orthorhombic Hf0.5Zr0.5O2(100) on amorphous SiO2, Zr atom (bonded to 6 O at 2.01 to 2.53 Å; 2.0 Å from the defect's centre; 3.7 Å into the orthorhombic Hf0.5Zr0.5O2 from the interface) at an O vacancy (charge 0; 3.0 Å into the orthorhombic Hf0.5Zr0.5O2 from the interface) in a stack by hybrid DFT (HSE06) (remark: one small model of the interface; the alloy is an ordered stand-in) => intrinsic-atomic-orbital (IAO) charge of Zr (ground state) 1.27 e